Crystal	Symmetry	System	Method	Result
RhNaK2H6	P-3m1, trigonal	-	r2SCAN	energy above the convex hull 1 meV atom⁻¹; cohesive energy (E_coh) 2.64 eV per atom; theoretical density 2.11 g/cc
IrRhY2Ge2	Pmc21, orthorhombic	Ir-193 Mossbauer data	r2SCAN	chemical isomer shift of Ir relative to iridium metal 0.09 mm/s